Computed values

α-Tb2S3, at 300 K by DFT-r2SCAN → heat-carrier mean free path (median) 27 nm, median vg (heat carriers) 2.4 km s⁻¹, τ_median of heat-conducting phonons 11 ps
monoclinic La3BiO3 (C2/m, no. 12), at 300 K by DFT-r2SCAN → heat-carrier mean free path (median) 28 nm, median vg (heat carriers) 2.0 km s⁻¹, τ_median of heat-conducting phonons 13 ps
tetragonal ZrP2S6 (P42/m, no. 84), at 600 K by DFT-r2SCAN → heat-carrier mean free path (median) 18 nm, median vg (heat carriers) 2.3 km s⁻¹, τ_median of heat-conducting phonons 7.3 ps
trigonal Sr3Mn2TiO9 (P-3m1, no. 164), at 600 K by r2SCAN+U → heat-carrier mean free path (median) 3.0 nm, median vg (heat carriers) 3.8 km s⁻¹, τ_median of heat-conducting phonons 1.2 ps
tetragonal Ti2Rh (I4/mmm, no. 139), at 600 K by DFT-r2SCAN → heat-carrier mean free path (median) 15 nm, median vg (heat carriers) 2.6 km s⁻¹, τ_median of heat-conducting phonons 5.7 ps
orthorhombic LaMgB3O7 (Cmme, no. 67), at 300 K by DFT-r2SCAN → heat-carrier mean free path (median) 26 nm, median vg (heat carriers) 3.8 km s⁻¹, τ_median of heat-conducting phonons 8.1 ps
hexagonal WMoTe2S2 (P-6m2, no. 187), at 600 K by r2SCAN+rVV10 → heat-carrier mean free path (median) 84 nm, median vg (heat carriers) 2.5 km s⁻¹, τ_median of heat-conducting phonons 24 ps
orthorhombic La2ZrSe5 (Pnma, no. 62), at 600 K by r2SCAN+rVV10 → heat-carrier mean free path (median) 7.6 nm, median vg (heat carriers) 2.1 km s⁻¹, τ_median of heat-conducting phonons 3.3 ps
Ho2HgO4 (C2/m), at 600 K by DFT-r2SCAN → heat-carrier mean free path (median) 23 nm, median vg (heat carriers) 2.1 km s⁻¹, τ_median of heat-conducting phonons 8.9 ps
rhombohedral Zn5Se4S (R3m, no. 160), at 300 K by DFT-r2SCAN → heat-carrier mean free path (median) 210 nm, median vg (heat carriers) 2.5 km s⁻¹, τ_median of heat-conducting phonons 86 ps
orthorhombic Al2O3 (Pna21, no. 33), at 300 K by DFT-r2SCAN → heat-carrier mean free path (median) 34 nm, median vg (heat carriers) 5.1 km s⁻¹, τ_median of heat-conducting phonons 5.6 ps
orthorhombic Ba5Sb4 (Cmce, no. 64), at 300 K by r2SCAN+rVV10 → heat-carrier mean free path (median) 16 nm, median vg (heat carriers) 1.6 km s⁻¹, τ_median of heat-conducting phonons 9.5 ps
monoclinic HfV2O6 (C2/m, no. 12), at 600 K by r2SCAN+U → heat-carrier mean free path (median) 12 nm, median vg (heat carriers) 3.1 km s⁻¹, τ_median of heat-conducting phonons 3.6 ps
monoclinic YS2 (P21/c, no. 14), at 300 K by DFT-r2SCAN → heat-carrier mean free path (median) 13 nm, median vg (heat carriers) 2.8 km s⁻¹, τ_median of heat-conducting phonons 4.5 ps
tetragonal La2Hf2O5Se2 (I4/mmm, no. 139), at 600 K by DFT-r2SCAN → heat-carrier mean free path (median) 19 nm, median vg (heat carriers) 2.4 km s⁻¹, τ_median of heat-conducting phonons 7.1 ps
K2NiF4-type Ba2SnO4, at 600 K by DFT-r2SCAN → heat-carrier mean free path (median) 18 nm, median vg (heat carriers) 2.7 km s⁻¹, τ_median of heat-conducting phonons 5.8 ps